Calculated properties

According to DFT-r2SCAN, the (001) surface of YHfRu<sub>2</sub> in P4/mmm (top layer Ru, then Hf) has a work function of 4.0 eV. At the DFT-r2SCAN level, the (10-11) surface of Ba<sub>3</sub>CaRuO<sub>6</sub> in R-3c (top layer O, then BaCa, from the bulk band edges) shows an electron affinity of 1.5 eV.